{"compound": "clean Si(111)-2×2 with adatoms", "system": "band of the antisymmetric P-H stretch of PH2 bonded to Si (one mode per cell) at the reacting site after the step PH3(g) → PH2* + H* (at an adatom and the nearest rest atom (bare Si and bare Si)), cell area 1.5 nm²", "method": "DFT (PBEsol)", "remark": "the product may have lower forms", "mean bond distance of the stretching bonds [Å]": 1.438}
{"compound": "amorphous SiO2 surface with 4.1 OH groups per nm²", "system": "band of the C-H stretch of CH2 bonded to C and N (the higher in wavenumber of 2 such; one mode per cell) at the reacting site after the step O-H* + O-Hf(NEtMe)3* → (O)2Hf(NEtMe)2* + HNEtMe (earlier: Hf(NEtMe)4 binds at O-H and loses NEtMe as HNEtMe), cell area 1.5 nm²", "method": "rev-vdW-DF2", "remark": "one small patch, and a learned potential made the glass; the product may have lower forms", "mean bond distance of the stretching bonds [Å]": 1.103}
{"compound": "β-Si3N4(0001) with 6.0 NH2/nm² and 6.0 NH/nm²", "system": "band of the antisymmetric Mo-F stretch of F bonded to Mo (mixed with the torsion of NH2 bonded to Si; the lower in wavenumber of 2 such; one mode per cell) at the reacting site after the step N-MoF5* + NH3 → N-MoF4(NH2)* + HF (earlier: MoF6 binds at N-H and loses F as HF; one surface proton had also moved), cell area 1.5 nm²", "method": "r2SCAN+rVV10", "remark": "the product may have lower forms", "mean bond distance of the stretching bonds [Å]": 1.973, "Cartesian interatomic force constant along the bond [eV/Å²]": 10.5}